First-principles data

ωB97X-D3(BJ) gives the gas-phase reaction between RuOF₄ and N₂H₄ yielding the addition product Ru(NH₂NH)(OH)F₄ an activation entropy at 298 K and 1 bar (from separated reactants, triplet path) of -132.5 J/(mol K) and a zero-point contribution to the activation enthalpy (from separated reactants, triplet path) of -4.0 kJ/mol.